Computed values

Q: What does r²SCAN+rVV10 give for the band of the Si-O stretch of OH bonded to Si (mixed with the bend of OH bonded to Si; motion of the slab's own bonds; the higher in wavenumber of 2 such; one mode per cell) at the reacting site before the step O-H* + Ir(MeCp)(chd) → O-Ir(chd)* + MeCpH (chd = 1,3-cyclohexadiene) on OH-terminated α-cristobalite SiO2(101) with 4.9 single Si-OH groups per nm² (lateral cell size 1.6 nm²) (remark: not checked against measurements)?
A: The infrared intensity (per cell, field normal to the surface) is 0.5 km/mol.